Simulation summary

Crystal, Space group, Case, Method, Result
Rb2InCuCl6, Fm-3m, -2.4% (001) biaxial strain, r²SCAN, density 3.683 g/cm³; mean distance to the nearest neighbour 2.657 Å; shortest distance from Cu to its first shell of neighbours 2.399 Å; longest distance from Cu to its first shell of neighbours 2.678 Å; strain normal to the (001) plane 3.397 %
antifluorite Li2Te, Fm-3m, -, GW (G0W0@PBE), theoretical band gap 3.8 eV